Computed values

[PBE] FeSb2 [Pnnm] (remark: doubtful): density of states N(E) averaged over approximately EF ± 0.2 eV = 0.533 states/eV per atom
[PBE] Y2Si3N4O3 melilite (remark: doubtful: it includes the strain energy of another functional's geometry): formation energy from the elements = -2.02 eV/atom
[PBE] wurtzite gallium nitride, aluminum substitutional on gallium, substitution level 1/18: calculated widest band gap in the vicinity of the Fermi level = 2.149 eV, calculated occupied-unoccupied gap = 2.149 eV [experiment: undoped GaN (P63mc): band gap 3.36 eV (300 K, direct)]
[PBEsol] InW [Pm-3m, cubic] (remark: doubtful: it includes the strain energy of another functional's geometry): enthalpy of mixing ΔH_mix with respect to pure Im-3m tungsten and Im-3m indium = 919.1 meV atom⁻¹
[PBE] In2GaN3 [P3m1], Pb substituting for In (site 4 of 4), 1 in 12 (remark: doubtful: it includes the strain energy of another functional's geometry): ΔE_sub = 1.93 eV
[PBEsol] Mo6GaSb [Pm-3, cubic]: density of states N(E) averaged over approximately EF ± 0.4 eV = 0.531 states/eV per atom
[r2SCAN] Hf2N2O [I4/mmm, tetragonal], (101) facet, slab thickness = 7.4 Å: average nearest-neighbour interatomic distance = 1.993 Å, z_max − z_min of the slab's atomic positions = 5.570 Å, minimum atomic pair distance r_min = 1.940 Å
[HSEsol] ZrTiSeS5, sheet (remark: doubtful): CBM depth below vacuum = 4.85 eV
[PBEsol] Cd2SSe [P4/mmm], (110) surface, 5.5 Å film: E_surf = 0.27 J m⁻²
[MACE-MPA-0 (machine-learned potential)] BaSrCuO2Br [R3m, rhombohedral], (11-20) facet, slab thickness = 8.2 Å: E_surf = 0.49 J m⁻²
[LDA] Pb3Si5 [R3m, rhombohedral], (11-20) facet, slab thickness = 8.6 Å (remark: doubtful: it includes the strain energy of another functional's geometry): E_surf = 0.77 J m⁻²
[r2SCAN] SrPd2P2 [I4/mmm, tetragonal], (100) facet, slab thickness = 8.4 Å: E_surf = 0.94 J m⁻²
[PBEsol] GaVC2 [P3m1, trigonal], (11-20) facet, slab thickness = 6.7 Å: average nearest-neighbour interatomic distance = 1.863 Å, z_max − z_min of the slab's atomic positions = 6.459 Å, minimum atomic pair distance r_min = 1.365 Å
[PBE+D3(BJ)] beta-magnesium silicide: calculated lowest direct bandgap = 1.808 eV [experiment: smallest direct gap 2.17 eV]
[PBEsol] HfTiSi4 [C2/m, monoclinic], (001) facet, slab thickness = 6.4 Å: vacuum work function = 4.81 eV
[PW91] SnSiO4 [C2221]: reciprocal of the direction-averaged inverse hole effective mass = 3.494 m₀